Calculated properties

Task: estimate the RPA@r2SCAN result for TaTi₃Ru₄ (Im3̄m).
Answer: formation energy -0.70 eV/atom

Task: estimate the SG4 result for Zr₄AgAu₃Zn₈ (Imm2) (remark: doubtful: it includes the strain energy of another functional's geometry).
Answer: formation energy -0.35 eV/atom